First-principles data

a free-standing (011) film of 4 cation layers cut from polar orthorhombic (Pca21) HfO2, polar axis c, with 3 H2O taken up on each face and 1 × (H⁺ taken off on the positive face and H⁺ added on the negative face) per 37 Å² cell by r2SCAN+rVV10 (remark: not checked against measurements; the bare film is only metastable; some molecules are loosely bound and turn easily; sensitive to the arrangement of H) => ionisation potential shift relative to the clean slab (measured from the bulk valence band maximum, averaged over the two faces) 0.05 eV